CaSb2 (space group P21/m) was studied in r²SCAN+rVV10, where its mean interband ε2 from 800 to 2500 nm equals 23. CrRu3Si2 (space group P4/mmm) was studied in r2SCAN, where its mean interband ε2 from 800 to 2500 nm equals 20.